## B1 magnesium oxide, Ti(Mg)–V(Mg) complex, charge +1, spin 1/2, about Cs symmetry, nucleus: O with 5 Mg at 2.01 to 2.07 Å, 3.06 Å from the atom with the most spin, mean of 2 alike
HSE06 results
remark: HSE06, which gave the structure, may spread the hole too far
spin-up minus spin-down p occupation in the atom's PAW sphere: 0.029 electrons

## monoclinic ZrO2 in P21/c, C on O's site next to Y on Zr's site, charge 0, spin 1/2, on the O site with 3 Zr at a mean 2.09 Å, about C1 symmetry, nucleus: O with 1 C at 1.44 Å and 3 Zr at 2.24 to 2.26 Å, 1.44 Å from the atom with the most spin
HSE06 results
spin-up minus spin-down p occupation in the atom's PAW sphere: 0.046 electrons

## beta-silicon nitride in P63/m, Pd(Si), charge +1, spin 1/2, about Cs symmetry, nucleus: N with 2 Si at 1.75 Å and 1 Pd at 1.83 Å, 1.83 Å from the atom with the most spin
HSE06 results
spin-up minus spin-down p occupation in the atom's PAW sphere: 0.017 electrons

## monoclinic hafnium oxide, Mg(Hf)–N(O) complex, charge 0, spin 1/2, on the O site with 3 Hf at a mean 2.08 Å, about C1 symmetry, nucleus: N with 1 O at 1.37 Å, 2 Hf at 2.21 to 2.24 Å and 1 Mg at 2.37 Å, part of the defect and with the most spin
HSE06 results
spin-up minus spin-down p occupation in the atom's PAW sphere: 0.475 electrons

## bixbyite indium oxide in Ia-3, vanadium-for-indium substitution, charge 0, spin 1, on the In site with 6 O at a mean 2.19 Å, about C2 symmetry, nucleus: O with 1 V at 2.07 Å and 3 In at 2.17 to 2.25 Å, 2.07 Å from the atom with the most spin, mean of 2 alike
HSE06 results
spin-up minus spin-down p occupation in the atom's PAW sphere: -0.010 electrons

## HZO (HfZrO4) in Pc, Co(Hf), polar orthorhombic phase, Hf and Zr in alternate (001) planes, charge -1, spin 2, about C1 symmetry, nucleus: O with 2 Zr at 2.00 to 2.13 Å and 1 Co at 2.01 Å, 2.01 Å from the atom with the most spin
HSE06 results
spin-up minus spin-down p occupation in the atom's PAW sphere: 0.099 electrons

## tetragonal germanium dioxide, Au(Ge), charge -1, spin 1, about D2h symmetry, nucleus: O with 2 Ge at 1.81 Å and 1 Au at 2.07 Å, 2.07 Å from the atom with the most spin, mean of 2 alike
HSE06 results
spin-up minus spin-down p occupation in the atom's PAW sphere: 0.098 electrons

## beta-gallium oxide in C2/m, Li(Ga)–Ti(Ga) complex, charge 0, spin 1/2, on the Ga site with 4 O at a mean 1.84 Å and the Ga site with 6 O at a mean 2.00 Å, about C1 symmetry, nucleus: O with 2 Ga at 1.89 to 2.01 Å and 1 Li at 1.95 Å, with the most spin
HSE06 results
spin-up minus spin-down p occupation in the atom's PAW sphere: 0.674 electrons